Calculated properties

I2O7Ti [Cmc2_1] / r²SCAN+rVV10 / c_V(298 K) 0.458 J/(g K)
Ca2O5Te [C2/c] / r2SCAN / Fröhlich coupling constant α for electrons 2.17 / stabilisation energy of the electron polaron 149 meV / effective mass of the electron polaron 0.86 mₑ / hole Fröhlich parameter α_h 4.13 / hole polaron binding energy 295 meV / mean LO phonon frequency ω_LO 67 meV
Ba3O3S4V2 [P6_3] / r²SCAN and PBEsol+U / band center of the strongest IR absorption 827 cm-1 / integrated molar absorption coefficient of the strongest IR band 2140 km/mol / total infrared intensity 6018 km/mol / largest ω_LO among the polar modes 853 cm-1
stannite-type CdCu2SiTe4, absolute temperature 300 K / r²SCAN+rVV10 / κ_L along a 5.4 W m-1 K-1 / phonon thermal conductivity along b 5.4 W m-1 K-1 / lattice thermal conductivity κ_l in the c direction 4.2 W m-1 K-1